Computed values

Calculations on B1 caesium hydride with HSE06@PBE yield a calculated minimum direct band gap of 3.162 eV. In experiments on CsH (Fm-3m), the band gap is 4.4 eV (at zero pressure).
With GW (G0W0 from PBE), we obtain for W₂SSe₃ (P3m1) (-1.5% strain applied along the [11̄00] axis) a calculated minimum direct band gap of 1.857 eV.
Calculations on CdZnTe₂ (P3m1) with DFT (PBE) yield a calculated minimum direct band gap of 0.608 eV.
Calculations on Al₂GaP₂As (Cm) with AM05 yield a calculated minimum direct band gap of 1.378 eV.
With HSE06@PBE, we obtain for BaCaZr₂O₆ (P4/mmm) a calculated minimum direct band gap of 5.481 eV.
Calculations on InHF₂ (P4/mmm) (+1.5% biaxial strain parallel to (001)) with GW (G0W0 from PBE) yield a calculated minimum direct band gap of 4.245 eV.
With optB88-vdW, we obtain for 2H-tungsten(IV) selenide (P6₃/mmc) (at p = 1.5 GPa) a calculated minimum direct band gap of 1.482 eV. In experiments on WSe2 (2H, P63/mmc) at ambient pressure, the smallest direct gap is 1.71 eV (77 K, A exciton transition energy, exciton binding not added).
Calculations on an atomically thin sheet of CdPSe₃ (under an in-plane biaxial strain of +1%) with HSE06@PBE yield a calculated minimum direct band gap of 2.542 eV.
Calculations on MoWO₆ (P4mm) (-1.5% strain applied along the [100] axis) with HSE06@PBE yield a calculated minimum direct band gap of 1.805 eV.
With HSE06 hybrid DFT, we obtain for an atomically thin sheet of MgCdCl₄ (+4% in-plane uniaxial strain perpendicular to the shortest lattice vector) a calculated minimum direct band gap of 5.761 eV.
With RPBE, we obtain for Ba₂Zr₆BCl₁₇ (I4/m) (at p = 1 GPa) a calculated minimum direct band gap of 1.171 eV.
With r2SCAN meta-GGA, we obtain for Ba₃Ti₂SnO₉ (Cmmm) (-3% biaxial strain parallel to (001)) a calculated minimum direct band gap of 2.700 eV.